Computed values

r2SCAN+rVV10 predicts that AcB2Cl (space group I4/mmm) has a formation enthalpy of -1.25 eV atom⁻¹. DD-r2SCANH with spin-orbit coupling gives CsTlAg2Te2 (cesium thallium silver telluride) (space group P-3m1) a calculated band-gap energy of 1.08 eV.